DFT results

1. TiAuCu₂ (P4/mmm, No. 123): PET-OMat-S (machine-learned potential) bulk elastic modulus 135 GPa
2. quartz (SiO₂) (P3₁21, No. 152), (0001) surface plane, 7.3 Å thick layer: SevenNet-l3i5 (machine-learned potential) specific surface energy 2.19 J/m^2; vs lab value: SiO2 (quartz, P3121): mean surface energy = 0.78 J/m² (powder)
3. hexagonal-diamond Ge (P6₃/mmc, No. 194), (101̄1) surface plane, film thickness: 10.7 Å, termination: H: r2SCAN ionization potential (IP) 4.53 eV
4. MgGeN2 (P3m1), neutral N vacancy (next to 3 Ge and 1 Mg), under +2% of biaxial strain in the (0001) plane (on the ordered crystal's own axes), 36-atom cell, from the pure elements: SevenNet-0+D3(BJ) (machine-learned potential) formation energy E_f 2.06 eV
5. B2 RhAl (Pm3̄m, No. 221), (110) surface plane, 10.6 Å thick layer: PET-OMAD-S (machine-learned potential) specific surface energy 1.90 J/m^2
6. Ni₅Te₈ (P3̄m1, No. 164), zinc-on-nickel substitution (ZnNi) (site 3 of 3), site fraction 1/10: PBE cell length a 7.900 Å, c-axis lattice parameter 5.313 Å, mean dopant-site bond length (CN = 8) 2.750 Å, relative change in volume per atom 0.857 %
7. YSc4N5 (C2/m), (100) surface, 4.7 Å film: PBE specific surface energy 3.03 J/m^2
8. C15 Laves phase BaPd2 (Fd-3m): LAK DOS within ~0.4 eV of EF 0.199 states/eV per atom
9. GeBiSbTe₄ (R3m, No. 160): rev-vdW-DF2 theoretical electronic band gap 0.34 eV; vs lab value: GeBiSbTe4 (trigonal, R-3m): band gap = 0.2 eV
10. Li₄AgCl₅ (I4/mmm, No. 139), selenium-on-chlorine substitution (SeCl) (next to 1 Ag and 5 Li), x_Se = 10%: PBE cell length a 3.754 Å, c-axis lattice parameter 26.56 Å, mean dopant-site bond length (CN = 6) 2.694 Å, relative change in volume per atom 0.545 %
11. Zr₂NbN₃ (Immm, No. 71), (010) surface plane, 4.5 Å thick layer: PBE specific surface energy 1.31 J/m^2
12. CoPtNiAl₃ (C2/m, No. 12), iridium-on-platinum substitution (IrPt), site fraction 1/4: r2SCAN (remark: doubtful) net μ_spin per cell 6.066 μ_B
13. rhombohedral Sb (R3̄m, No. 166), neutral hydrogen at an interstitial site (Hᵢ), 32-atom simulation cell: PBEsol largest host-atom relaxation distance 0.228 Å
14. Sb₄SSe₃I₄ (Pm, No. 6), phosphorus-on-selenium substitution (PSe) (site 2 of 3), site fraction 1/6: PBE+D3(BJ) substitution energy 1.67 eV
15. WVS₄ (P6̄m2, No. 187), neutral lithium at an interstitial site (Liᵢ), 24-atom simulation cell: LDA net μ_spin per cell 0.003 μ_B, maximum site-projected spin moment 0.001 μ_B
16. SrBiS2F (P4/nmm), sheet, 1 layer: vdW-DF ionization potential (IP) 5.26 eV